Formula  System  Theory  Remark  Result
reaction Mo(PF<sub>3</sub>)<sub>6</sub>* → Mo(PF<sub>3</sub>)<sub>5</sub>* + PF<sub>3</sub>* on Mo/Si-terminated tetragonal MoSi<sub>2</sub>(110)  -  r2SCAN+rVV10//rev-vdW-DF2  this method puts whole depositions too far uphill  Δ<sub>r</sub>E for separately adsorbed species -1.57 eV
Si dangling bond with threefold C back-bonding near the nitrided SiO<sub>2</sub>/4H-SiC interfaces on the polar c-plane faces  0.7 Å into the 4H-SiC from interface 1, the Si face, (0001), of 4H-SiC against nitrided SiO2, total charge 0, reaction: Si-H + HCl → Si-Cl + H2  HISS + transition-state theory with a kT/h prefactor  one path at one site in one model; the products have a lower arrangement; not checked against measurements  decadic logarithm of the ZPVE-corrected rate constant of the reverse reaction in s⁻¹ at 125 °C -4.0; decadic logarithm of the ZPVE-corrected rate constant of the reverse reaction in s⁻¹ at 400 °C 3.1
amorphous Ga-Zn oxide (Ga:Zn = 2:1)  O atom (bonded to 2 Ga and 1 Zn at 1.82 to 1.93 Å), defect-free, quenched sample 5  LAK on r2SCAN geometries  such values missed their lab check; a learned potential made the glass  ¹⁷O C_Q 4.88 MHz
an O vacancy near the interface of amorphous Al2O3 on ZnO(11-20)  3.8 Å into the ZnO from interface 1, total charge 0, reaction: the O vacancy + H2 → 2 H on its cations  RPBE + transition-state theory with a kT/h prefactor  one path at one site in one model; not checked against measurements  log10 of the ZPE-corrected forward rate constant in s⁻¹ at 125 °C 10.2; log10 of the ZPE-corrected forward rate constant in s⁻¹ at 400 °C 11.6; decadic logarithm of the ZPVE-corrected rate constant of the reverse reaction in s⁻¹ at 125 °C -3.0; decadic logarithm of the ZPVE-corrected rate constant of the reverse reaction in s⁻¹ at 400 °C 3.7
complex of a Ga vacancy and 3 added H near the a-SiO<sub>2</sub>/a-InGaZnO<sub>4</sub> interface  distance from interface 1 into the amorphous InGaZnO<sub>4</sub>: 2.6 Å  HISS  one site in one model; the passivant doesn't stay bonded at the defect; includes a wider rearrangement of the stack; an unsure charge correction; the same calculation in HSE06 missed its lab check  Fermi level above the amorphous InGaZnO<sub>4</sub> VBM at which charge states +5 and +2 have equal formation energy 1.20 eV
near-interfacial aluminum vacancy in the Al<sub>2</sub>O<sub>3</sub>/Al<sub>0.25</sub>Ga<sub>0.75</sub>N(0001) system  3.4 Å into Al<sub>0.25</sub>Ga<sub>0.75</sub>N from interface 1, Ga-face Al<sub>0.25</sub>Ga<sub>0.75</sub>N (0001) / Al<sub>2</sub>O<sub>3</sub>, 4-fold N coordination  r2SCAN  one site in one model; the defect moves or rebonds away from this site; the same calculation in HSE06 missed its lab check  effective correlation energy U (negative for negative-U behavior), charge state +3 0.99 eV
a-HfO<sub>2</sub> with 6.7 OH per nm², modified by swapping OH for Br at 0.8 per nm²  recoil ejection of HfBr from the surface, center-of-mass impulse on HfBr along the outward normal, with its Hf atom 2.37 Å below the highest atom and 6 Hf-O bonds to the substrate, cell area 1.19 nm², T = 0 K  PBEsol on r2SCAN geometries  not checked against measurements; a learned potential made the glass  single-point removal energy of neutral HfBr with no geometry optimization 20.78 eV
luzonite Ga<sub>0.75</sub>Al<sub>0.25</sub>As  Te<sub>As</sub>, ordered alloy  r2SCAN  -  Bader charge on Te for defect charge state q = +1 -0.79 e
α-quartz SiO<sub>2</sub>(0001) with 9.7 geminal silanols per nm², Cl-substituted at 6.3 OH sites per nm²  one impact of a neutral 50 eV Ar atom, θ<sub>i</sub> = 0°, b = 1.52 Å from Cl at +0.7 Å and 1.33 Å from O at −2.2 Å relative to the top, T<sub>slab</sub> = 0 K  r2SCAN molecular dynamics  one trajectory, not a mean  largest depth attained by Ar along the inward normal from the uppermost host atom (negative above it) 6.29 angstrom; shortest distance reached between the projectile and any chlorine atom 1.81 angstrom; shortest distance reached between the projectile and any oxygen atom 1.64 angstrom; shortest distance reached between the projectile and any silicon atom 2.07 angstrom
Rh growth on Rh(211) by thermal ALD with successive exposures to Rh(hexafluoroacetylacetonate)(CO)<sub>2</sub>, O<sub>3</sub> and H<sub>2</sub>  doses: 10 Pa for 2 s then 100 Pa for 10 s then 100 Pa for 10 s, with 5 s purges, hfac: hexafluoroacetylacetonate  a mean-field microkinetic model on RPBE//rev-vdW-DF2 (worse than guessing on published processes)  this model missed its lab check; every site acts as a step edge in the model; the precursor already loosens a ligand as it lands; the model has no sink for the precursor's carbon, so any that stays limits growth; saturation is unsure, as dense layers rebuild the surface  minimum temperature of the ALD window, scanned from 50 to 400 °C 275 °C
elemental silicon (Si)  Cr<sub>i</sub>–Al<sub>Si</sub>, most stable geometry for each charge state  DD-r2SCAN  -  relaxation volume ΔV<sub>rel</sub> of the +1 charge state, Fermi energy at the valence band edge 11.9 Å^3; relaxation volume in charge state +1 with the Fermi level at the conduction band minimum 9.2 Å^3; biaxial strain coefficient of the defect formation energy ((001) plane, tensile positive), lowest value over all orientations, charge state +1, Fermi energy at the valence-band edge -113 meV/%; maximum dE_f/dε over defect orientations for biaxial tensile strain in the (001) plane, q = +1, E<sub>F</sub> at the VBM -55 meV/%; strain derivative of the defect formation energy for uniaxial stress along [110] (tensile strain positive), charge state +1, E<sub>F</sub> at the VBM, minimum over defect orientations -65 meV/%; maximum strain derivative of the defect formation energy over orientations, uniaxial tension along [110], charge state +1, Fermi level at the VBM -4 meV/%
aluminium nitride (AlN)  H<sub>i</sub>–Y<sub>Al</sub>, charge 0, spin 1/2, about Cs symmetry, nucleus: N with 3 Al at 1.87 Å and 1 Y at 2.22 Å, 2.28 Å from the atom with the most spin  PBEsol on HSE06 geometries  this charge is never the stable one  a<sub>iso</sub>(¹⁴N) 4.57 MHz; ¹⁴N anisotropic hyperfine constant b (A∥ = a + 2b) 2.36 MHz; e²Qq/h (¹⁴N) -0.93 MHz; net spin within the atom's Voronoi cell 0.043 electrons